First-principles data

Calculations on the (0001) surface of ZrMn6Sn6 (P6/mmm) with RPBE yield a *CO adsorption energy ΔE from RPBE of -1.21 eV, a *COOH adsorption energy ΔE from RPBE of -0.13 eV and a CO adsorption energy minus COOH adsorption energy using the RPBE functional of -1.07 eV.